Simulation summary

Ba2EuZn2 (I4/mmm) | r2SCAN meta-GGA | density ρ: 5.16 g/cm3 | decomposition energy (negative if stable): 24 meV atom⁻¹ | cohesion energy: 2.02 eV/atom | D(EF): 0.92 per eV per atom
LiMgMnIn12Ga2As16 (Fmm2) | r²SCAN+rVV10 | density ρ: 5.35 g/cm3 | decomposition energy (negative if stable): 45 meV atom⁻¹ | cohesion energy: 3.22 eV/atom | D(EF): 0.10 per eV per atom
LaNb3O6 (P6_3/mcm) | r2SCAN meta-GGA | formation energy: -3.0 eV/atom
ZrAgH (P4/nmm) | r2SCAN meta-GGA | net magnetization: 0.0 μ_B/atom